{"compound": "α-quartz SiO2(0001) with 9.7 geminal silanols per nm² after 9.7 OH per nm² were exchanged for Cl", "system": "one impact of a neutral 50 eV Ar atom, normal incidence, impact parameter 1.93 Å to Cl (0.7 Å above the top) and 0.54 Å to O (1.4 Å below the top), slab at 0 K, at the instant of peak force on the projectile", "method": "r²SCAN molecular dynamics", "remark": "the slab is thin for this impact; one trajectory, not a mean", "depth z of the projectile (z = 0 at the topmost host atom, z > 0 below) [Å]": 0.41}